DFT results

Sc4Zr2Pd5Pt in C2/m by DFT (r2SCAN) -> average volume per atom 19 Å³/atom
WSTe in R3m, +2% biaxial strain in the (0001) plane by SevenNet-0+D3(BJ) (machine-learned potential) -> lowest q = 0 optical phonon frequency ν<sub>opt</sub> (minus sign if imaginary) 22.35 cm^-1
BeCdSe<sub>2</sub> in P-4m2 by evGW0@r²SCAN -> calculated bandgap 2.7 eV
Ba<sub>2</sub>AlAu in Amm2 by hybrid DFT (HSE06) -> average DOS within approximately ±0.2 eV of the Fermi level 0.555 states/eV per atom, Fermi-surface average of v<sub>F</sub> 3.557 10⁵ m/s
CdHgBe<sub>2</sub>Te<sub>4</sub> in P3m1 by DSH -> calculated bandgap 1.6 eV
ordered Pt<sub>3</sub>In<sub>0.5</sub>Al<sub>0.5</sub> in P4/mmm by DFT (LDA) -> average DOS within approximately ±0.2 eV of the Fermi level 0.740 states/eV per atom
Sb<sub>2</sub>AsP<sub>9</sub> in P1 by rVV10 -> a-axis lattice constant 5.753 Å, b 6.800 Å, c 7.244 Å, D<sub>calc</sub> 3.685 g cm⁻³, ⟨d<sub>NN</sub>⟩ 2.352 Å
Cu<sub>4</sub>Ni<sub>2</sub>Sn<sub>3</sub>Sb<sub>3</sub> in R32, under biaxial strain of +2% in the (11-20) plane by DFT (LDA) -> average volume per atom 18 Å³/atom
BaHfIrAl in F-43m by HSE03 -> electron band mass 0.23 m_e
HgZn<sub>7</sub>S<sub>6</sub>Te<sub>2</sub> in P3m1, under biaxial strain of +2% in the (0001) plane by DFT (PBEsol) -> lowest q = 0 optical phonon frequency ν<sub>opt</sub> (minus sign if imaginary) 21.80 cm^-1, lattice thermal conductivity at 300 K, averaged over x, y and z 3.551 W/m-K, in-plane (⊥ c) lattice thermal conductivity at 300 K 4.266 W/m-K, κ<sub>l</sub>,avg (300 K, no isotope scattering) 3.633 W/m-K
LaCu<sub>2</sub>B<sub>2</sub>C in I4/mmm by hybrid DFT (HSE06) -> calculated bandgap 0.0 eV
3C-SiC by DFT (r2SCAN) -> a-axis lattice constant 4.355 Å, D<sub>calc</sub> 3.224 g cm⁻³, ⟨d<sub>NN</sub>⟩ 1.886 Å, minimum distance from C to its nearest neighbors 1.886 Å, d<sub>max</sub> from C to its first coordination shell 1.886 Å; vs experimental value: a = 4.348 Å (cubic), density 3.21 g/cm³ (β (3C), 293 K)